Calculated properties

## tetragonal Mg3 O4 Zn1 (space group P4/mmm)
r2SCAN results
crystal density: 4.46 g/cm^3
ΔE vs. competing phases: 24 meV per atom
atomisation energy per atom: 4.86 eV/atom

## trigonal Ba1 Hg1 I1 (space group P-3m1), nonmagnetic calculation
vdW-DF-cx results
crystal density: 6.34 g/cm^3
D(EF): 0.264 per eV per atom

## orthorhombic Cs1 F7 Pb1 Te1 (space group Pmn21)
r2SCAN results
crystal density: 5.15 g/cm^3
ΔE vs. competing phases: 75 meV per atom
atomisation energy per atom: 3.70 eV/atom

## rhombohedral B1 Br2 Sc2 (space group R-3m)
rev-vdW-DF2 results
crystal density: 4.14 g/cm^3
ΔE vs. competing phases: 178 meV per atom
D(EF): 0.37 per eV per atom